Task: estimate the HSE06 hybrid DFT result for a neutral Zn-on-Mg antisite in Sr2MgZnBi4 (space group C2) (32-atom cell).
Answer: calculated gap between filled and empty levels 0.000 eV

Q: What does DFT (PBEsol) give for Ag6Rb6SbSe17 (space group C2, no. 5)?
A: The calculated gap between filled and empty levels is 0.083 eV.

Q: What does DFT (PBEsol) give for a neutral Hg vacancy (site 1 of 3) in MgHg3ZnTe5 (space group Cm) (30-atom cell)?
A: The calculated gap between filled and empty levels is 0.000 eV.

Q: What does HSE06 hybrid DFT give for Br5Cs3Fe (space group I4/mcm, no. 140)?
A: The calculated gap between filled and empty levels is 3.411 eV and the largest spin moment on one atom is 3.618 μB.

Task: estimate the HSE06 hybrid DFT result for ordered InAs0.5Sb0.5 (space group Pm, no. 6).
Answer: calculated gap between filled and empty levels 0.051 eV

Q: What does HSE06 hybrid DFT give for C_P (site 1 of 3) in Al2Ga6N5P3 (space group Pm, no. 6) (1 of 6 replaced)?
A: The calculated gap between filled and empty levels is 0.000 eV.

Q: What does HSE06 hybrid DFT give for neutral V_In (site 3 of 3) in GaIn5Sb6 (space group P2, no. 3) (cell size N_atoms = 24)?
A: The calculated gap between filled and empty levels is 0.000 eV.

Task: estimate the DFT-LDA result for PtS3TeZr (space group P3m1, no. 156).
Answer: calculated gap between filled and empty levels 0.029 eV

Task: estimate the DFT-LDA result for Sb substituting for Sn in HfSnS2Se2 (space group P-3m1) (1 in 4).
Answer: calculated gap between filled and empty levels 0.000 eV

Q: What does r2SCAN meta-GGA give for Si_Al (site 2 of 4) in Al4In2P3Sb3 (space group P3m1, no. 156) (with 25% silicon)?
A: The calculated gap between filled and empty levels is 0.000 eV.

Q: What does v2-sregTM give for neutral P_N (site 2 of 2) in Ga4N3P (space group I-42m, no. 121) (cell size N_atoms = 32)?
A: The calculated gap between filled and empty levels is 0.000 eV.

Q: What does DFT-LDA give for Mg2CoH5 (space group P4/nmm)?
A: The calculated gap between filled and empty levels is 0.185 eV.